{"formula": "Ba3SrNb2O9", "sg": "P-3m1", "xc": "r²SCAN + SOC", "valence-band spin splitting Δ_v [meV]": 0.00, "valence-band spin-splitting coefficient α [eV Å]": 0.00, "Δ_SO (conduction band) [eV]": 0.068, "CB spin splitting [meV]": 0.00, "spin-splitting coefficient α for conduction electrons [eV Å]": 0.00}
{"formula": "Ba2SrSnS4", "sg": "Imma", "xc": "r²SCAN + SOC", "valence-band spin splitting Δ_v [meV]": 0.00, "valence-band spin-splitting coefficient α [eV Å]": 0.00, "CB spin splitting [meV]": 0.00, "spin-splitting coefficient α for conduction electrons [eV Å]": 0.00}